Simulation summary

We ran ωB97M-V/SMD//B3LYP-D4 on the first transition state in the aqueous cleavage of the Sn-O bond of Sn(CH3)(OH)2-OSn(OH)2CH3 (a cluster model of a tin-oxo resist) by HF2⁻ (3 further explicit waters, etchant at 1 mol/L, a path on which the metal first binds the new group; at this point: Sn-F forms and H transfer) and found that its Sn-O Wiberg bond order (bond to the leaving group) is 0.66, its intrinsic atomic orbital charge on the central Sn is 1.84 e, its intrinsic atomic orbital charge on the leaving O is -1.01 e and its Sn-F Wiberg bond order (forming bond) is 0.09. When the first transition state in the aqueous cleavage of the Sn-O bond of Sn(OH)3-OZn(OH)(H2O)2 (a cluster model of an oxide of In, Ga, Zn or Sn, such as IGZO or ITO) by H2O2 (keeping its O-O bond) (3 further explicit waters, etchant at 1 mol/L, a path on which the metal first binds the new group; at this point: Sn-O forms and H transfer) is calculated with ωB97M-V/SMD//B3LYP-D4, the Sn-O Wiberg bond order (bond to the leaving group) is 0.50, the intrinsic atomic orbital charge on the central Sn is 1.95 e, the intrinsic atomic orbital charge on the leaving O is -0.97 e and the Sn-O Wiberg bond order (forming bond) is 0.05. We ran ωB97M-V/SMD//B3LYP-D4 on the third transition state in the aqueous cleavage of the Sn-O bond of Sn(CH3)(OH)2-OSn(OH)2CH3 (a cluster model of a tin-oxo resist) by HF2⁻ with NH4⁺ (3 further explicit waters, etchant at 1 mol/L, its parts already together, a path on which the metal first binds the new group; at this point: 2 H transfers) and found that its Sn-O Wiberg bond order (bond to the leaving group) is 0.33, its intrinsic atomic orbital charge on the central Sn is 1.88 e and its intrinsic atomic orbital charge on the leaving O is -0.90 e. We ran ωB97M-V/SMD//B3LYP-D4 on the transition state in the aqueous cleavage of the Sn-O bond of Sn(OH)3-OIn(OH)2(H2O) (a cluster model of an oxide of In, Ga, Zn or Sn, such as IGZO or ITO) by water (3 further explicit waters, in pure water, hydrolysis; at this point: Sn-O breaks) and found that its Sn-O Wiberg bond order (bond to the leaving group) is 0.04, its intrinsic atomic orbital charge on the central Sn is 1.95 e and its intrinsic atomic orbital charge on the leaving O is -0.93 e. We ran ωB97M-V/SMD//B3LYP-D4 on the first transition state for Sn-O bond cleavage by F⁻ in the SnO2 cluster model Sn(OH)3-OSn(OH)3 in water (no further explicit waters, etchant at 1 mol/L, a path on which the metal first binds the new group; at this point: Sn-F forms) and found that its Sn-O Wiberg bond order (bond to the leaving group) is 0.68, its intrinsic atomic orbital charge on the central Sn is 2.00 e, its intrinsic atomic orbital charge on the leaving O is -1.04 e and its Sn-F Wiberg bond order (forming bond) is 0.04. When the second transition state in the aqueous cleavage of the Sn-O bond of Sn(OH)3-OZn(OH)(H2O)2 (a cluster model of an oxide of In, Ga, Zn or Sn, such as IGZO or ITO) by H2O2 (keeping its O-O bond) (3 further explicit waters, etchant at 1 mol/L, a path on which the metal first binds the new group; at this point: 2 H transfers) is calculated with ωB97M-V/SMD//B3LYP-D4, the Sn-O Wiberg bond order (bond to the leaving group) is 0.28, the intrinsic atomic orbital charge on the central Sn is 1.92 e and the intrinsic atomic orbital charge on the leaving O is -0.84 e. When the second intermediate in the aqueous cleavage of the Sn-O bond of Sn(OH)3-OSn(OH)3 (a cluster model of SnO2) by F⁻ (6 further explicit waters, etchant at 1 mol/L, a path on which the metal first binds the new group; at this point: with the bond whole and a new group other than water on the metal) is calculated with ωB97M-V/SMD//B3LYP-D4, the Sn-O Wiberg bond order (bond to the leaving group) is 0.23, the intrinsic atomic orbital charge on the central Sn is 1.97 e, the intrinsic atomic orbital charge on the leaving O is -0.71 e and the Sn-F Wiberg bond order (new bond) is 0.46. We ran ωB97M-V/SMD//B3LYP-D4 on the first transition state in the aqueous cleavage of the Sn-O bond of Sn(CH3)(OH)2-OSn(OH)2CH3 (a cluster model of a tin-oxo resist) by two HF (3 further explicit waters, etchant at 1 mol/L, its parts already together, a path on which the metal first binds the new group; at this point: Sn-F forms) and found that its Sn-O Wiberg bond order (bond to the leaving group) is 0.50, its intrinsic atomic orbital charge on the central Sn is 1.88 e, its intrinsic atomic orbital charge on the leaving O is -0.86 e and its Sn-F Wiberg bond order (forming bond) is 0.05. When the second transition state in the aqueous cleavage of the Sn-O bond of Sn(OH)3-OSi(OH)3 (a cluster model of a silicate of Sn) by F⁻ (3 further explicit waters, etchant at 1 mol/L, a path on which the metal first binds the new group; at this point: 2 H transfers) is calculated with ωB97M-V/SMD//B3LYP-D4, the Sn-O Wiberg bond order (bond to the leaving group) is 0.33, the intrinsic atomic orbital charge on the central Sn is 1.96 e and the intrinsic atomic orbital charge on the leaving O is -0.97 e. We ran ωB97M-V/SMD//B3LYP-D4 on the second transition state in the aqueous cleavage of the Sn-O bond of Sn(OH)3-OSi(OH)3 (a cluster model of a silicate of Sn) by HF2⁻ (3 further explicit waters, etchant at 1 mol/L, a path on which the metal first binds the new group; at this point: Sn-F forms) and found that its Sn-O Wiberg bond order (bond to the leaving group) is 0.61, its intrinsic atomic orbital charge on the central Sn is 2.01 e, its intrinsic atomic orbital charge on the leaving O is -1.03 e and its Sn-F Wiberg bond order (forming bond) is 0.07. We ran ωB97M-V/SMD//B3LYP-D4 on the second intermediate along the pathway by which H3PO4 breaks the Sn–O bond of Sn(OH)3-OSn(OH)3 (a cluster representing SnO2) in water (3 further explicit waters, etchant at 1 mol/L, a path on which the metal first binds the new group; at this point: with the bond whole and a new group other than water on the metal) and found that its Sn-O Wiberg bond order (bond to the leaving group) is 0.44, its intrinsic atomic orbital charge on the central Sn is 1.98 e and its intrinsic atomic orbital charge on the leaving O is -0.85 e. When the transition state in the aqueous cleavage of the Sn-O bond of Sn(OH)3-OSn(OH)3 (a cluster model of SnO2) by acid hydrolysis with H3O⁺ (4 further explicit waters, etchant at 1 mol/L, hydrolysis; at this point: Sn-O breaks) is calculated with ωB97M-V/SMD//B3LYP-D4, the Sn-O Wiberg bond order (bond to the leaving group) is 0.07, the intrinsic atomic orbital charge on the central Sn is 1.98 e and the intrinsic atomic orbital charge on the leaving O is -0.88 e.